r2SCAN on HSE06 geometries predicts that Cu on Hf's site in HfZrO4 (space group Pc) (polar orthorhombic phase, Hf and Zr in alternate (001) planes, charge -1, spin 1, about C1 symmetry, nucleus: O with 1 Cu at 2.09 Å, 1 Hf at 2.13 Å and 2 Zr at 2.13 to 2.25 Å, 2.09 Å from the atom with the most spin) (remark: in a test radical the isotropic part was over 25% off the all-electron value) has an isotropic ¹⁷O hyperfine coupling a of -25.6 MHz and an axial ¹⁷O hyperfine coupling b (A∥ = a + 2b) of -12.3 MHz. CCSD(T)//PBE0-D3(BJ) gives the gas-phase reaction Mg(iPr)2 → MgH(iPr) + propene (remark: not checked against measurements) an activation enthalpy at 298 K (one step) of 134.5 kJ/mol. PBEsol ΔSCF on r2SCAN+rVV10 geometries predicts that an N atom (bonded to O, and to 2 Si and Co of the surface) of intact adsorbed NO on bare CoSi2(111), ending in a Si-Co-Si trilayer (coverage 0.91 per nm²) (remark: not checked against measurements) has a core-level N 1s binding-energy shift (relative to N bonded to 3 H in gaseous NH3, after adding the adsorbate-free surface's work function) of -1.15 eV. ωB97M-V//ωB97X-D3(BJ) gives gaseous CaH2 (name: calcium dihydride) a H 1s share of the orbital emptied by vertical ionization of 93 %, a share of the orbital emptied by vertical ionization that lies outside the free atoms' occupied shells of 6 % and a root-mean-square radius of the orbital emptied by vertical ionization of 2.3 Å. ωB97M-V//PBE0-D3(BJ) predicts that the gas-phase reaction cyclo[C(CH3)CH2CH2CHCHCH] → cyclo[C(CH3)CHCH2CHCHCH] + H (remark: not checked against measurements) has a reaction enthalpy at 298 K of 317.5 kJ/mol. r2SCAN ΔSCF on r2SCAN+rVV10 geometries predicts that an N atom (in C6H6N; bonded to H and C, and to Zr of the surface) of the adsorbed product of the step OH* + aniline → NHPh* + H2O on hydroxylated monoclinic ZrO$_2$($\bar{1}$11) surface (4.5 bridging OH/nm²) (adsorbed at an areal density of 0.75/nm²) (remark: its lab check passed, but had no case like this; the product may have lower forms) has a core-level N 1s binding energy (from the vacuum level of the adsorbate-free surface, calibrated to one measured line) of 401.98 eV. HSE06-D3(BJ)//r2SCAN+rVV10 predicts that the reaction Ga* + F* + HBr(g) → GaBr* + HF(g) at a top Ga atom (originally bonded to 3 F and 2 O) on (010) surface of fluorinated β-Ga$_2$O$_3$, 11.6 F atoms/nm² (surface unit cell of 1.37 nm²) (remark: not checked against measurements; the surface is metastable, as it has a lower form) has a reaction energy of the ligand's uptake of -0.79 eV. RPBE on r2SCAN geometries predicts that one impact of a neutral 6.8 eV Xe atom on bare Pt(111) (incident at 30° from the normal, on a line that passes 0.92 Å from Pt at the top and 1.86 Å from Pt at the top, slab at 0 K, at the moment of the greatest force on the projectile) (remark: not checked against measurements; one trajectory, not a mean) has a potential energy (relative to the slab at rest and the projectile far away) of 4.78 eV.